Task: estimate the r2SCAN result for a neutral Nb-on-Mo antisite (site 3 of 3) in Nb6Mo5Pt (space group C2/m) (24-atom cell).
Answer: average displacement of first-nearest-neighbor atoms away from the defect site 0.022 Å and greatest distance moved by any host atom 0.027 Å